{"compound": "tetragonal La2FeAlO6", "space_group": "I4/m", "system": "+3% biaxial strain parallel to (110)", "method": "MACE-MPA-0 (machine-learned potential)", "ΔE vs. the undeformed cell [meV/atom]": 18.10, "avg. in-plane stress (+ = tension) [GPa]": 8.084}
{"compound": "monoclinic ScInGa2N4", "space_group": "Pm", "method": "DFT-PBE", "min. Ga–1NN distance [Å]": 1.959, "distance from Ga to its farthest first-shell neighbor [Å]": 2.019}
{"compound": "chalcopyrite lithium gallium telluride", "method": "DFT-PBEsol", "hole effective mass m_h* harmonically averaged over directions [mₑ]": 0.321}
{"compound": "cubic Ba2TiSnO6", "space_group": "Fm-3m", "method": "WC", "calculated direct gap E_g,dir [eV]": 2.980}
{"compound": "hexagonal WReS2Se2", "space_group": "P-6m2", "method": "PBE+D3(BJ)", "volume per atom [Å^3/atom]": 19}
{"compound": "orthorhombic SnPbO2", "space_group": "Cmc2_1", "method": "rev-vdW-DF2", "calculated electronic band gap [eV]": 1.5}
{"compound": "Fe6PtNi5", "space_group": "P4/mmm", "method": "PET-OMat-S (machine-learned potential)", "elastic stiffness constant C44 [GPa]": 120.6}
{"compound": "trigonal AlBN2", "space_group": "P3m1", "system": "+4.5% biaxial strain parallel to (0001)", "method": "DFT-PBEsol", "volume per atom [Å^3/atom]": 9}
{"compound": "tetragonal CoCu2Al3", "space_group": "P4/mmm", "method": "DFT-PBEsol", "volume per atom [Å^3/atom]": 12}
{"compound": "Hf2VCN2", "space_group": "Immm", "system": "+2.4% biaxial strain in the (001) plane", "method": "DFT-PBE", "remark": "doubtful", "volume per atom [Å^3/atom]": 11}
{"compound": "monoclinic Sn2GeSiO8", "space_group": "C2", "system": "-1% biaxial strain parallel to (001)", "method": "DFT-PBEsol", "length of lattice vector a [Å]": 6.969, "cell length b [Å]": 6.957, "unit-cell edge length c [Å]": 7.700, "density [g/cm^3]": 4.146, "average nearest-neighbor distance [Å]": 1.742, "min. Si–1NN distance [Å]": 1.639}
{"compound": "Al2SeS", "space_group": "P-6m2", "system": "+1.6% biaxial strain in the (0001) plane, other dimensions held", "method": "r2SCAN+D4", "ΔE vs. the undeformed cell [meV/atom]": 4.948, "avg. in-plane stress (+ = tension) [GPa]": 2.099}
{"compound": "hexagonal ordered In0.5Ga0.5Se", "space_group": "P-6m2", "method": "revPBE+D3(BJ)", "formation energy per atom [eV/atom]": -0.5}
{"compound": "rhombohedral AgNbS3", "space_group": "R3c", "method": "MACE-MPA-0+D3(BJ) (machine-learned potential)", "volume per atom [Å^3/atom]": 20}
{"compound": "VSe2", "space_group": "P-3m1", "method": "PBE+D3(BJ)", "remark": "not the ground state", "net magnetization [μB per atom]": 0.2}
{"compound": "monoclinic GeSn2N4", "space_group": "P2_1/m", "system": "+1.8% shear deformation between [100] and [010]", "method": "MACE-MPA-0 (machine-learned potential)", "ΔE vs. the undeformed cell [meV/atom]": 0.255, "τ [GPa]": 0.323}
{"compound": "monoclinic AgCu7O4", "space_group": "C2/m", "system": "+4.5% biaxial strain parallel to (001)", "method": "PBE0", "calculated direct gap E_g,dir [eV]": 2.503}
{"compound": "tetragonal AgSr2CBr", "space_group": "P4/mmm", "method": "DFT (r2SCAN)", "density of states within about 0.2 eV of the Fermi energy [states/eV per atom]": 0.249}
{"compound": "cubic NaSrIn3P4", "space_group": "P-43m", "method": "RPBE+D3", "remark": "without LO-TO splitting", "ω_max(Γ) [1/cm]": 354}
{"compound": "rhombohedral Fe3SnSi", "space_group": "R3m", "system": "+2% biaxial strain parallel to (0001)", "method": "DFT-PBE", "density of states within about 0.2 eV of the Fermi energy [states/eV per atom]": 0.631, "spin polarization around the Fermi energy [%]": -2.76, "maximum spin magnetic moment on a single atom [Bohr magnetons]": 2.051, "ΔE vs. the undeformed cell [meV/atom]": 9.769, "avg. in-plane stress (+ = tension) [GPa]": 5.430}
{"compound": "rhombohedral Ga4Al3PAs6", "space_group": "R3m", "system": "external pressure of 1.5 GPa", "method": "GFN1-xTB (tight binding)", "volume per atom [Å^3/atom]": 22}
{"compound": "cubic MgLi", "space_group": "Pm-3m", "system": "lattice fixed to that of MgAg", "method": "DFT-PBEsol", "elastic stiffness constant C44 [GPa]": 35.54, "Hill-averaged Poisson ratio": 0.261, "longitudinal wave velocity of the polycrystalline aggregate [km/s]": 6.908, "transverse wave speed c_T in a polycrystalline solid [km/s]": 3.928, "θ_D^el [K]": 498.7}
{"compound": "Ag2InSn", "space_group": "P3m1", "method": "DFT-PBEsol", "remark": "doubtful", "density of states within about 0.2 eV of the Fermi energy [states/eV per atom]": 0.369}
{"compound": "monoclinic Rb2Cu2Cl3Br3", "space_group": "Cm", "system": "lattice fixed to that of Cs2Cu2Cl3Br3", "method": "DFT-PBEsol", "remark": "doubtful", "density of states within about 0.2 eV of the Fermi energy [states/eV per atom]": 0.415, "spin polarization around the Fermi energy [%]": -33.65}